Calculated properties

Si dangling bond (backed by one Ge, one O and one Si) with added O near the interface of HfO2/SiO2 on Si0.75Ge0.25(001) strained to Si, 0.6 Å beneath interface 1 in Si₀.₇₅Ge₀.₂₅, upper (001) Si₀.₇₅Ge₀.₂₅–SiO₂ interface
functional: DFT-r2SCAN
remark: one site in one model; the site was built around H, so may be tight; a lower structure may be missing; the passivant also bonds to other atoms; not checked against measurements
ΔE(passivation) with O₂ molecules as the source or sink of atoms, for εF at midgap in Si₀.₇₅Ge₀.₂₅ (negative values exothermic): -3.65 eV
passivation reaction energy (negative if exothermic) from H2O, releasing H2 (Fermi level at mid-gap of Si0.75Ge0.25): -1.17 eV

ZrO₂:Zn (3.12 cat%) in the monoclinic P21/c phase with compensating V_O on 1.56% of sites, coherent with the (111) plane of the polar phase at +2% biaxial strain, in its own most stable orientation, one SQS supercell (Zr₃₁ZnO₆₃)
functional: DFT-r2SCAN
remark: not checked against measurements
pseudocubic lattice parameter, shortest axis: 4.993 Å
bpc (apc ≤ bpc ≤ cpc): 5.151 Å
longest pseudocubic lattice parameter: 5.348 Å

threefold-coordinated Ga atom with one dangling bond and three N neighbours, near the interface between Si₃N₄ and the polar faces of GaN, 0.6 Å into the GaN from interface 1, the Ga face, (0001), of GaN against Si3N4, total charge 0, reaction: Ga-H + H′2 → Ga-H′ + HH′
functional: DFT-r2SCAN
remark: one path at one site in one model; not checked against measurements
initial-state energy EIS referenced to the isolated neutral passivated dangling bond and H₂(g): 0.82 eV
E(TS) w.r.t. isolated passivated site (q = 0) + gas-phase H₂: 1.99 eV
energy of the reaction end point, taking the isolated charge-neutral passivated site plus H₂(g) as zero: 0.82 eV

gas-phase reaction Hf(SiH3)(NMe2)3 → Hf(SiH3)(NMe2)2 + NMe2
functional: a collision-limit estimate on ωB97M-V//PBE0-D3(BJ)
remark: not checked against measurements
log10 of the upper limit to the high-pressure-limit rate constant (s⁻¹) at 200 °C: -25.7
log10 of the upper limit to the high-pressure-limit rate constant (s⁻¹) at 300 °C: -17.6
log10 of the upper limit to the high-pressure-limit rate constant (s⁻¹) at 400 °C: -11.9